DFT results

Within r²SCAN, SrPdAl (P4/nmm) is found to have a plasma frequency of 5.13 eV, a rms Fermi velocity of 6.32 ×10⁵ m/s, a resistivity times mean free path of 12.8 ×10⁻¹⁶ Ω m², a lowest plasma frequency of 2.59 eV, a highest plasma frequency of 6.01 eV and a resistivity times mean free path along best axis of 9.58 ×10⁻¹⁶ Ω m².
β-indium iodate was studied in r2SCAN+rVV10, where its gap slope with pressure equals -13.6 meV/GPa, its calculated gap slope with log volume equals 0.55 eV, its calculated least direct gap slope with log volume equals 0.31 eV and its hydrostatic bulk modulus equals 40.4 GPa.